matlockite PbFCl, -2% (100) biaxial strain by LDA → strain energy Es 4.437 meV/atom, average in-plane stress (σxx + σyy)/2 (tensile > 0) -1.910 GPa
GaP (R-3m, rhombohedral) by PBEsol → effective mass of electrons 0.27 mₑ [observed: GaP (F-43m): electron mass 0.25 m_e (n-type, cyclotron mass, B along [100], pulsed-field cyclotron resonance)]
SnSi5C6 (Cm, monoclinic), -2% (001) biaxial strain by SevenNet-l3i5 (machine-learned potential) → atomic volume 11.0 Å³/atom
InAlSb2 (P-4m2, tetragonal) by PET-OMat-S (machine-learned potential) → energy relative to the F-43m ordering -6.401 meV/atom
Cd2SeTe (P-4m2) by PBEsol → formation energy per atom -0.46 eV/atom
HfZrO4 (Pban) by SCAN (remark: doubtful: it includes the strain energy of another functional's geometry) → formation energy per atom -3.85 eV/atom
Sn7Ge (Cm, monoclinic) by PBEsol → average DOS within approximately ±0.2 eV of the Fermi level 0.086 states/eV per atom
rock-salt ScN (Fm-3m, cubic) by PBE → density ρ 4.247 g/cm³, avg. NN distance rNN 2.259 Å, unit-cell parameter a 4.518 Å, mean distance d_avg of the 6 nearest atoms from the Sc site 2.259 Å [observed: density 4.21 g/cm³ (cubic, theoretical (fully dense) density), a = 4.496 Å (NaCl type, 298 K)]
SiC (P-6m2) by RPBE+D3 (remark: doubtful: it includes the strain energy of another functional's geometry) → relative total energy (P3m1 phase taken as zero) 1292 meV/atom
YSc2In2N5 (R3m, rhombohedral), +2.4% (0001) biaxial strain by LDA → effective mass of electrons 0.38 mₑ
Hf2NbN3 (P-3m1, trigonal) by PBEsol → density ρ 12.32 g/cm³, avg. NN distance rNN 2.213 Å, unit-cell parameter a 3.154 Å, lattice parameter c 7.691 Å, mean distance d_avg of the 6 nearest atoms from the Hf site 2.226 Å
GeSi2O6 (C2, monoclinic), +3% strain applied along the [100] axis by HSE06@PBE → calculated energy band gap 6.39 eV
TiNbCo4 (F-43m) by r2SCAN (remark: doubtful) → formation energy per atom -0.14 eV/atom
AgMg2OH3 (P4/mmm) by PBE (remark: doubtful: it includes the strain energy of another functional's geometry) → formation energy per atom -0.50 eV/atom
Pt6GeSi2 (P-6, hexagonal) by r2SCAN → formation energy per atom -0.56 eV/atom
InGa2P3 (I-4m2), on the lattice of InGa2As3 by PBEsol → K0 43 GPa